Calculated properties

compound; functional; remark; result
amorphous Ca₈₀Al₂₀ (at.%); r2SCAN; "a learned potential made the glass; this method failed its lab check"; "thermal conductivity κ at 100 K 2.38 W/(m K); thermal conductivity κ at 150 K 3.41 W/(m K); thermal conductivity κ at 200 K 4.41 W/(m K); thermal conductivity κ at 250 K 5.39 W/(m K); thermal conductivity κ at 400 K 8.31 W/(m K); thermal conductivity κ at 500 K 10.2 W/(m K)"
amorphous Ti₄₅Ta₂₃B₃₂; r2SCAN; "a learned potential made the glass; this method failed its lab check"; "thermal conductivity κ at 100 K 1.62 W/(m K); thermal conductivity κ at 150 K 2.33 W/(m K); thermal conductivity κ at 200 K 3.00 W/(m K); thermal conductivity κ at 250 K 3.67 W/(m K); thermal conductivity κ at 400 K 5.65 W/(m K); thermal conductivity κ at 500 K 6.99 W/(m K)"
amorphous Ni₅₁Ta₄₉; r2SCAN; "a learned potential made the glass; this method failed its lab check"; "thermal conductivity κ at 100 K 1.97 W/(m K); thermal conductivity κ at 150 K 2.80 W/(m K); thermal conductivity κ at 200 K 3.60 W/(m K); thermal conductivity κ at 250 K 4.40 W/(m K); thermal conductivity κ at 400 K 6.78 W/(m K); thermal conductivity κ at 500 K 8.37 W/(m K)"
amorphous Ti₅₅Si₂₀N₂₅; r2SCAN; "a learned potential made the glass; this method failed its lab check"; thermal conductivity κ at 600 K 7.40 W/(m K)
amorphous Ta₆₂Cu₃₈; r2SCAN; "a learned potential made the glass; some cells are partly ordered; this method failed its lab check"; "thermal conductivity κ at 100 K 2.05 W/(m K); thermal conductivity κ at 150 K 2.89 W/(m K); thermal conductivity κ at 200 K 3.70 W/(m K); thermal conductivity κ at 250 K 4.50 W/(m K); thermal conductivity κ at 400 K 6.87 W/(m K); thermal conductivity κ at 500 K 8.45 W/(m K)"
amorphous Ni₄₄Pt₃₁P₂₅; r2SCAN; "a learned potential made the glass; this method failed its lab check"; "thermal conductivity κ at 100 K 2.11 W/(m K); thermal conductivity κ at 150 K 3.01 W/(m K); thermal conductivity κ at 200 K 3.85 W/(m K); thermal conductivity κ at 250 K 4.67 W/(m K); thermal conductivity κ at 400 K 7.04 W/(m K); thermal conductivity κ at 500 K 8.65 W/(m K)"
amorphous Zr₅₀Pt₃₅P₁₅; r2SCAN; "a learned potential made the glass; this method failed its lab check"; thermal conductivity κ at 600 K 7.19 W/(m K)
amorphous Ni70Si30; r2SCAN; "a learned potential made the glass; this method failed its lab check"; thermal conductivity κ at 600 K 13.1 W/(m K)
amorphous Zr₆₆Si₃₄; r2SCAN; "a learned potential made the glass; this method failed its lab check"; thermal conductivity κ at 600 K 7.98 W/(m K)